{"formula": "orthorhombic Ti₃NbN₄", "sg": "Pmmm", "xc": "DFT (LDA)", "remark": "doubtful: it includes the strain energy of another functional's geometry", "enthalpy of formation [eV per atom]": -2.21}
{"formula": "monoclinic GaTlCl₂F₄", "sg": "C2/m", "xc": "r2SCAN+D3(BJ)-ATM", "mean atomic volume [Å3/atom]": 16.2}
{"formula": "tetragonal Al₃PdCo₂", "sg": "P4/mmm", "xc": "AM05", "single-crystal elastic constant C33 [GPa]": 238.7, "single-crystal elastic constant C44 [GPa]": 123.6, "ν_H": 0.273, "isotropic aggregate V_P [km/s]": 6.761, "S-wave velocity of the polycrystalline material [km/s]": 3.778, "Debye temperature from elastic constants [K]": 544.0}
{"formula": "tetragonal In₂AuLa₃", "sg": "P4/mmm", "xc": "DFT (LDA)", "computed E_g [eV]": 0.00}